First-principles data

| Crystal | System | Functional | Remark | Mean internuclear distance r of the bonds taking part in the stretch [Å] |
|---|---|---|---|---|
| α-cristobalite SiO2(101) with 4.9 single silanols per nm² | band of the Si-O stretch of O bonded to Hf and Si (mixed with the Hf-O stretch of O bonded to Hf and Si; one mode per cell) at the reacting site after the step O-Hf(C5H5)2Cl* + H2O → O-Hf(C5H5)2(OH)* + HCl (earlier: HfCp2Cl2 binds at O-H and loses Cl as HCl), 1.6 nm² cell | rev-vdW-DF2 | the product may have lower forms | 1.602 |